First-principles data

CoNiSi3V in R3m, #160, +0.75% [1-100] uniaxial strain by r2SCAN → strong optical absorption onset E_onset at 10 μm⁻¹ 1.230 eV, reflectivity R(λ = 589 nm) 50.27 %, real refractive index (589 nm) 4.700, 589 nm extinction coefficient 2.304, real refractive index (193 nm) 1.787, 193 nm extinction coefficient 2.591
Ge4SSe6Te in P3m1, #156 by rVV10 (remark: without LO-TO splitting) → highest-frequency Γ mode without LO–TO splitting 309 cm^-1
Ni6SiGe in P4/mmm, -2% uniaxial strain along [100] by OFR2 → energy relative to the unstrained structure 3.253 meV atom⁻¹, stress along the uniaxial loading direction (positive for tension) -4.287 GPa
ZrAu3 in Pmmn by EAM (force field) (remark: doubtful: it relaxed to a cell whose proportions differ from the given one's by over 8%) → average volume per atom 19.2 A^3/atom